Computed values

| Formula | Symmetry | Functional | Result |
|---|---|---|---|
| As2 Ni6 P4 Sr3 | Immm, no. 71 | r2SCAN | number of 3d electrons per nickel atom in filled states 8.9; nickel 3d band centre (filled states only, Fermi level at zero) -2.43 eV; number of 4s electrons per arsenic atom in filled states 1.7; arsenic 4s band centre (filled states only, Fermi level at zero) -11.68 eV; number of 4p electrons per arsenic atom in filled states 4.1; arsenic 4p band centre (filled states only, Fermi level at zero) -3.82 eV |
| Ge1 P1 Pt6 Sr2 | Pmmn, no. 59 | r2SCAN | number of 5d electrons per platinum atom in filled states 9.1; platinum 5d band centre (filled states only, Fermi level at zero) -3.27 eV; number of 4s electrons per germanium atom in filled states 1.5; germanium 4s band centre (filled states only, Fermi level at zero) -9.60 eV; number of 4p electrons per germanium atom in filled states 3.0; germanium 4p band centre (filled states only, Fermi level at zero) -3.96 eV |
| MnRhO4 | I41md | r2SCAN+U | number of 3d electrons per manganese atom in filled states 4.8; manganese 3d band centre (filled states only, Fermi level at zero) -4.94 eV; number of 4d electrons per rhodium atom in filled states 6.9; rhodium 4d band centre (filled states only, Fermi level at zero) -3.63 eV; number of 2p electrons per oxygen atom in filled states 4.9; oxygen 2p band centre (filled states only, Fermi level at zero) -4.20 eV |
| Gd2CuGa3 | P3m1 | r2SCAN | number of 5d electrons per gadolinium atom in filled states 2.2; gadolinium 5d band centre (filled states only, Fermi level at zero) -2.48 eV; number of 4f electrons per gadolinium atom in filled states 7.0; gadolinium 4f band centre (filled states only, Fermi level at zero) -5.41 eV; number of 3d electrons per copper atom in filled states 9.7; copper 3d band centre (filled states only, Fermi level at zero) -3.20 eV |
| F8 Mn1 Sr1 Zn2 | I-4, no. 82 | r2SCAN+U | number of 3d electrons per zinc atom in filled states 9.9; DOS-weighted average of E − E_VBM over occupied Zn 3d states -3.81 eV; number of 3d electrons per manganese atom in filled states 5.1; DOS-weighted average of E − E_VBM over occupied Mn 3d states -1.05 eV; number of 2p electrons per fluorine atom in filled states 5.8; DOS-weighted average of E − E_VBM over occupied F 2p states -3.17 eV |
| Ce2 Cl2 O7 Ta2 | C2/m, no. 12 | r2SCAN+U | number of 5d electrons per cerium atom in filled states 1.2; DOS-weighted average of E − E_VBM over occupied Ce 5d states -4.79 eV; number of 4f electrons per cerium atom in filled states 1.2; DOS-weighted average of E − E_VBM over occupied Ce 4f states -0.35 eV; number of 5d electrons per tantalum atom in filled states 2.3; DOS-weighted average of E − E_VBM over occupied Ta 5d states -6.02 eV |
| Au4 Pd1 Sn1 | C2/m, no. 12 | r2SCAN | number of 4d electrons per palladium atom in filled states 9.4; palladium 4d band centre (filled states only, Fermi level at zero) -2.60 eV; number of 5d electrons per gold atom in filled states 9.7; gold 5d band centre (filled states only, Fermi level at zero) -4.62 eV; number of 5s electrons per tin atom in filled states 1.6; tin 5s band centre (filled states only, Fermi level at zero) -7.59 eV |
| Co2 Fe1 N1 Rh1 | P4/mmm, no. 123 | r2SCAN | number of 2p electrons per nitrogen atom in filled states 4.4; nitrogen 2p band centre (filled states only, Fermi level at zero) -6.82 eV |
| Cl6 Cs1 In1 Nb1 | C2/c, no. 15 | r2SCAN+rVV10 | number of 5p electrons per cesium atom in filled states 6.0; DOS-weighted average of E − E_VBM over occupied Cs 5p states -8.51 eV; number of 5s electrons per indium atom in filled states 1.9; DOS-weighted average of E − E_VBM over occupied In 5s states -3.10 eV; number of 5p electrons per indium atom in filled states 0.9; number of 4d electrons per niobium atom in filled states 3.5 |
| YVMnGe2 | I-4m2 | r2SCAN | number of 4s electrons per germanium atom in filled states 1.4; germanium 4s band centre (filled states only, Fermi level at zero) -9.32 eV; number of 4p electrons per germanium atom in filled states 3.2; germanium 4p band centre (filled states only, Fermi level at zero) -3.20 eV |
| HfZr2Ni4As4 | Pm | r2SCAN | number of 5d electrons per hafnium atom in filled states 3.1; hafnium 5d band centre (filled states only, Fermi level at zero) -3.31 eV; number of 4d electrons per zirconium atom in filled states 3.2; zirconium 4d band centre (filled states only, Fermi level at zero) -3.05 eV; number of 3d electrons per nickel atom in filled states 8.9; nickel 3d band centre (filled states only, Fermi level at zero) -2.28 eV |
| B2 La3 N3 Ru2 | I4/mmm, no. 139 | r2SCAN | number of 5d electrons per lanthanum atom in filled states 1.5; lanthanum 5d band centre (filled states only, Fermi level at zero) -2.87 eV; number of 4f electrons per lanthanum atom in filled states 0.2; lanthanum 4f band centre (filled states only, Fermi level at zero) -2.27 eV; number of 4d electrons per ruthenium atom in filled states 7.2; ruthenium 4d band centre (filled states only, Fermi level at zero) -2.53 eV |
| La3Co2Ga3 | C2/m | r2SCAN | number of 5d electrons per lanthanum atom in filled states 2.2; lanthanum 5d band centre (filled states only, Fermi level at zero) -2.27 eV; number of 4f electrons per lanthanum atom in filled states 0.2; lanthanum 4f band centre (filled states only, Fermi level at zero) -1.36 eV; number of 3d electrons per cobalt atom in filled states 7.9; cobalt 3d band centre (filled states only, Fermi level at zero) -1.68 eV |
| Rh6 Sc5 Zn1 | Immm, no. 71 | r2SCAN | number of 3d electrons per scandium atom in filled states 1.8; scandium 3d band centre (filled states only, Fermi level at zero) -2.65 eV; number of 4d electrons per rhodium atom in filled states 8.5; rhodium 4d band centre (filled states only, Fermi level at zero) -2.71 eV; number of 3d electrons per zinc atom in filled states 10; zinc 3d band centre (filled states only, Fermi level at zero) -7.00 eV |
| indium β-alumina (InAl11O17) | - | r2SCAN | number of 2p electrons per oxygen atom in filled states 5.2; DOS-weighted average of E − E_VBM over occupied O 2p states -4.08 eV |
| Cr1 F5 Y1 | P2_1/c, no. 14 | r2SCAN+U | number of 4d electrons per yttrium atom in filled states 0.9; DOS-weighted average of E − E_VBM over occupied Y 4d states -5.95 eV; number of 3d electrons per chromium atom in filled states 4.3; DOS-weighted average of E − E_VBM over occupied Cr 3d states -1.14 eV; number of 2p electrons per fluorine atom in filled states 5.6; DOS-weighted average of E − E_VBM over occupied F 2p states -5.35 eV |
| Ba1 Fe1 K1 O3 | Cmce, no. 64 | r2SCAN+U | number of 3p electrons per potassium atom in filled states 6.0; DOS-weighted average of E − E_VBM over occupied K 3p states -12.94 eV; number of 5p electrons per barium atom in filled states 5.9; DOS-weighted average of E − E_VBM over occupied Ba 5p states -11.00 eV; number of 3d electrons per iron atom in filled states 5.8; DOS-weighted average of E − E_VBM over occupied Fe 3d states -4.62 eV |
| CsRb2CuO2 | I4/mmm | r2SCAN+rVV10 | number of 5p electrons per cesium atom in filled states 5.9; DOS-weighted average of E − E_VBM over occupied Cs 5p states -10.27 eV; number of 4p electrons per rubidium atom in filled states 5.9; DOS-weighted average of E − E_VBM over occupied Rb 4p states -11.41 eV; number of 3d electrons per copper atom in filled states 9.5; DOS-weighted average of E − E_VBM over occupied Cu 3d states -1.87 eV |
| Cu1 P2 U1 | I4/mmm, no. 139 | r2SCAN | number of 6d electrons per uranium atom in filled states 2.7; number of 5f electrons per uranium atom in filled states 3.1; uranium 5f band centre (filled states only, Fermi level at zero) -0.91 eV; number of 3d electrons per copper atom in filled states 9.7; copper 3d band centre (filled states only, Fermi level at zero) -3.85 eV; number of 3p electrons per phosphorus atom in filled states 3.5 |
| Ge3 Ir2 Mg2 | C2/m, no. 12 | r2SCAN | number of 5d electrons per iridium atom in filled states 8.3; iridium 5d band centre (filled states only, Fermi level at zero) -3.36 eV; number of 4s electrons per germanium atom in filled states 1.5; germanium 4s band centre (filled states only, Fermi level at zero) -9.41 eV; number of 4p electrons per germanium atom in filled states 3.0; germanium 4p band centre (filled states only, Fermi level at zero) -4.35 eV |
| Pb6Se5 | C2/m | r2SCAN+rVV10 | number of 6s electrons per lead atom in filled states 1.9; lead 6s band centre (filled states only, Fermi level at zero) -8.35 eV; number of 6p electrons per lead atom in filled states 1.7; number of 4p electrons per selenium atom in filled states 4.5; selenium 4p band centre (filled states only, Fermi level at zero) -3.27 eV |
| Hf1 Ru3 Sc2 | P-3m1, no. 164 | r2SCAN | number of 3d electrons per scandium atom in filled states 1.8; scandium 3d band centre (filled states only, Fermi level at zero) -1.87 eV; number of 5d electrons per hafnium atom in filled states 2.9; hafnium 5d band centre (filled states only, Fermi level at zero) -2.31 eV; number of 4d electrons per ruthenium atom in filled states 7.5; ruthenium 4d band centre (filled states only, Fermi level at zero) -1.85 eV |
| Tl3CrPu2Se6 | C2/m | r2SCAN+rVV10 | number of 5f electrons per plutonium atom in filled states 5.3; DOS-weighted average of E − E_VBM over occupied Pu 5f states -0.86 eV; number of 4p electrons per selenium atom in filled states 4.5; DOS-weighted average of E − E_VBM over occupied Se 4p states -2.84 eV |
| As2 Pd9 Sr1 | I4_1/amd, no. 141 | r2SCAN | number of 4d electrons per palladium atom in filled states 9.3; palladium 4d band centre (filled states only, Fermi level at zero) -2.81 eV; number of 4s electrons per arsenic atom in filled states 1.7; arsenic 4s band centre (filled states only, Fermi level at zero) -11.88 eV; number of 4p electrons per arsenic atom in filled states 3.4; arsenic 4p band centre (filled states only, Fermi level at zero) -5.09 eV |
| Sc2AuIn | Fm-3m | r2SCAN | number of 5p electrons per indium atom in filled states 2.9; indium 5p band centre (filled states only, Fermi level at zero) -2.40 eV |
| Cr2 Cu5 O10 | P-1, no. 2 | r2SCAN+U | number of 3d electrons per copper atom in filled states 9.2; DOS-weighted average of E − E_VBM over occupied Cu 3d states -4.02 eV; number of 3d electrons per chromium atom in filled states 3.9; DOS-weighted average of E − E_VBM over occupied Cr 3d states -4.64 eV; number of 2p electrons per oxygen atom in filled states 4.9; DOS-weighted average of E − E_VBM over occupied O 2p states -4.12 eV |
| Al12 Ga1 Mg16 | Cm, no. 8 | r2SCAN | number of 4s electrons per gallium atom in filled states 1.4; gallium 4s band centre (filled states only, Fermi level at zero) -6.03 eV; number of 4p electrons per gallium atom in filled states 2.8; gallium 4p band centre (filled states only, Fermi level at zero) -3.25 eV; number of 3p electrons per aluminum atom in filled states 3.0; aluminum 3p band centre (filled states only, Fermi level at zero) -3.30 eV |
| In1 Mg4 Sn5 | P4/mmm, no. 123 | r2SCAN | number of 5p electrons per tin atom in filled states 3.1; tin 5p band centre (filled states only, Fermi level at zero) -3.04 eV |
| Gd1 O3 V1 | Pc, no. 7 | r2SCAN+U | number of 2p electrons per oxygen atom in filled states 5.0; DOS-weighted average of E − E_VBM over occupied O 2p states -4.75 eV |
| Ge1 Pd1 Pt2 | Fmmm, no. 69 | r2SCAN | number of 4p electrons per germanium atom in filled states 2.6; germanium 4p band centre (filled states only, Fermi level at zero) -5.30 eV |
| Mn4 S8 Y1 | R-3m, no. 166 | r2SCAN | number of 4d electrons per yttrium atom in filled states 1.7; number of 3d electrons per manganese atom in filled states 5.2; manganese 3d band centre (filled states only, Fermi level at zero) -3.74 eV; number of 3p electrons per sulfur atom in filled states 4.7; sulfur 3p band centre (filled states only, Fermi level at zero) -3.55 eV |
| TlPaNpO6 | Imma | r2SCAN | number of 2p electrons per oxygen atom in filled states 4.5; DOS-weighted average of E − E_VBM over occupied O 2p states -2.39 eV |